Simulation summary

Within r2SCAN meta-GGA, a neutral As vacancy (site 3 of 4) in In2GaAs2Sb (Pmm2) (24-atom cell) is found to have an average outward displacement of the defect's nearest neighbors of -0.278 Å and a max. displacement of host atoms of 0.464 Å.